DFT results

one-shot HSE06 on r2SCAN+rVV10 orbitals and geometries gives a free-standing Hf0.5Zr0.5O2 slab (parent phase: monoclinic P21/c, orientation: (001), cation layers: 6) (Hf/Zr alternating planes, 2×1 cell, bare surfaces, 1 Ba_Hf and 1 V_O per 53 Å² cell, dopants in the subsurface cation layer of the face whose vacuum level was lower before doping) (remark: not checked against measurements) a doping energy per Ba atom, rock-salt BaO source and m-HfO2 sink of 0.441 eV per Ba.
LDA on r2SCAN+rVV10 geometries predicts that a vacuum-separated HfO2 (100) slab containing 6 cation planes and constructed from the non-centrosymmetric orthorhombic structure (space group Pca2_1) (polar c axis, 1×2 surface cell (51 Å²), unpassivated, 1 Ba_Hf + 1 V_O per cell, Ba in the surface cation layer) (remark: not checked against measurements; the doped film is only metastable) has a doping energy per Ba atom, rock-salt BaO source and m-HfO2 sink of -1.577 eV per Ba and a dopant-induced shift in the vacuum-level step ΔE_vac (dopant side minus far side) of -1.87 eV.